Calculated properties

| Compound | Symmetry | System | Theory | Remark | Result |
|---|---|---|---|---|---|
| Cr8Sn | I4/mmm, No. 139 | - | vdW-DF3-opt1 | - | density of states within about 0.4 eV of the Fermi energy 0.800 states/eV per atom |
| Ca2RhNiGe2 | P-4m2, No. 115 | Pt substitutional on Rh (Pt_Rh), 1 of 4 replaced | hybrid DFT (HSE06) | doubtful: it includes the strain energy of another functional's geometry | substitutional energy -0.05 eV |
| Ta4Nb3N7 | P-6m2, No. 187 | C substitutional on N (C_N) (site 4 of 4), 3.57% C doping | mBEEF | doubtful | net μ_spin per cell 0.153 Bohr magnetons; largest single-site spin moment (m_max) 0.012 Bohr magnetons |
| zircon-type ScVO4 | I41/amd | Fe substituting for V, 25% Fe | DFT (r2SCAN) | - | net μ_spin per cell 3 Bohr magnetons; largest single-site spin moment (m_max) 2.169 Bohr magnetons |
| BeZn4S5 | R3m, No. 160 | Ga substitutional on Zn (Ga_Zn) (site 1 of 4), 1 of 12 replaced | DFT (PBEsol) | doubtful: the moment doesn't fit the electron count, so bands are partly filled on this k-mesh | net μ_spin per cell 0.875 Bohr magnetons; largest single-site spin moment (m_max) 0.209 Bohr magnetons |
| Cu5NiSb2 | I4/mmm, No. 139 | - | DFT-LDA | doubtful: it includes the strain energy of another functional's geometry | ΔH_mix relative to Ni3Sb (Pm-3m) and Cu3Sb (Pm-3m) 4.794 meV/atom |
| ZrTaC2 | R-3m, No. 166 | - | hybrid DFT (HSE06) | - | density of states within about 0.4 eV of the Fermi energy 0.203 states/eV per atom |
| CsRbMg2P2 | P4mm, No. 99 | - | DFT (r2SCAN) | - | V/N 28.1 Å³/atom |